formula & space group & theory & result \\
\hline
YCo$_{6}$P$_{4}$ & P$\bar{6}$m2, no. 187 & DFT (r2SCAN) & 4d orbital population per Y atom (occupied states) 2.5; E$_{F}$-referenced center of mass of the occupied Y 4d partial DOS -4.04 eV; 3d orbital population per Co atom (occupied states) 7.9; E$_{F}$-referenced center of mass of the occupied Co 3d partial DOS -2.32 eV; 3p orbital population per P atom (occupied states) 3.7; E$_{F}$-referenced center of mass of the occupied P 3p partial DOS -5.44 eV \\
NbV$_{2}$Mo & Pmma, no. 51 & DFT (r2SCAN) & 4d orbital population per Nb atom (occupied states) 4.3; E$_{F}$-referenced center of mass of the occupied Nb 4d partial DOS -2.16 eV; 3d orbital population per V atom (occupied states) 3.9; E$_{F}$-referenced center of mass of the occupied V 3d partial DOS -1.33 eV; 4d orbital population per Mo atom (occupied states) 5.3; E$_{F}$-referenced center of mass of the occupied Mo 4d partial DOS -2.21 eV \\